[r²SCAN] ordered Ag₂Cd₀.₅Hg₀.₅Br₄ in Amm2: unit-cell parameter a = 8.596 angstrom, unit cell dimension b = 8.603 angstrom, c lattice constant = 12.15 angstrom, ρ = 5.115 g/cm^3, mean nearest-neighbor separation = 2.662 angstrom
[GGA-PBEsol] CrCo₂Ge in P4/mmm, at p = 4 GPa: unit-cell parameter a = 3.896 angstrom, c lattice constant = 2.949 angstrom, ρ = 8.998 g/cm^3, mean nearest-neighbor separation = 2.443 angstrom, smallest first-neighbour distance of germanium = 2.443 angstrom, longest Ge bond length in the first coordination shell = 2.949 angstrom
[r²SCAN] Y₂WMoSi₂C in Cm: unit-cell parameter a = 11.07 angstrom, unit cell dimension b = 3.832 angstrom, c lattice constant = 7.130 angstrom, ρ = 7.094 g/cm^3, mean nearest-neighbor separation = 2.305 angstrom, lattice parameter β (conventional cell) = 125.6 °
[r²SCAN] bismuth(III) sulfide in R3̄m, at p = 2 GPa: unit-cell parameter a = 3.912 angstrom, c lattice constant = 26.72 angstrom, ρ = 7.234 g/cm^3, mean nearest-neighbor separation = 2.736 angstrom, mean distance between the sulfur site and the 6 closest atoms = 2.735 angstrom [expt.: Bi2S3 (bismuthinite, Pnma) at ambient pressure: density 6.78 g/cm³]
[HSE] ordered LiBa₀.₅Sr₀.₂₅Ca₀.₂₅P in C2/m, uniaxial strain ∥ [100]: +1.5%: unit-cell parameter a = 18.21 angstrom, unit cell dimension b = 4.394 angstrom, c lattice constant = 7.651 angstrom, ρ = 3.328 g/cm^3, mean nearest-neighbor separation = 2.750 angstrom, smallest first-neighbour distance of lithium = 2.511 angstrom
[GGA-PBEsol] Sc₄Mn₄PbSi₃ in I4mm, ferromagnetic configuration: unit-cell parameter a = 5.425 angstrom, c lattice constant = 13.51 angstrom, ρ = 5.775 g/cm^3, mean nearest-neighbor separation = 2.559 angstrom
[r²SCAN] Ti₃MoAl₂ in P3̄m1: unit-cell parameter a = 4.480 angstrom, c lattice constant = 5.514 angstrom, ρ = 5.087 g/cm^3, mean nearest-neighbor separation = 2.692 angstrom
[r²SCAN] ordered Hf₀.₅Ti₀.₅GeO₄ in I4̄, +0.8% isotropic strain within the (001) plane: unit-cell parameter a = 4.817 angstrom, c lattice constant = 10.30 angstrom, ρ = 6.939 g/cm^3, mean nearest-neighbor separation = 1.831 angstrom, smallest first-neighbour distance of hafnium = 2.100 angstrom, longest Hf bond length in the first coordination shell = 2.250 angstrom